Simulation summary

## bare TiN(100), dicarbonyl(cyclopentadienyl)(ethyl)ruthenium adsorbed on a full inhibitor layer of acetylacetone (enol) (bound by Hacac → C5H7O2* + ½ H2; 3.4 per nm²), less one molecule per cell,, 1.78 nm² cell, gas at 10 Pa
transition-state theory on r²SCAN+rVV10 results
remark: not checked against measurements; its electronic state is in doubt; with estimated vibrations
log10(equilibrium coverage) of the molecularly adsorbed species at 250 °C, as a fraction of sites and with reactions neglected: -10.0

## HfO2(-111) (monoclinic, hydroxylated, terminal OH 2.3/nm², bridging OH 2.3/nm²), reaction O-H* + MoO2Cl2 → O-MoO2Cl* + HCl at a full inhibitor layer of butanethiol (bound by BuSH + OH* → C4H9S* + H2O; 3.8 per nm²), 1.31 nm² cell
ωB97M-V//r²SCAN+rVV10 results
remark: not checked against measurements; from a constrained structure, not a true saddle; the inhibitors move aside, over an unknown barrier; the products lie above the transition state
ETS relative to the separated reactants: 0.28 eV
ETS(inhibited) − ETS(uninhibited), each at its best site: 2.02 eV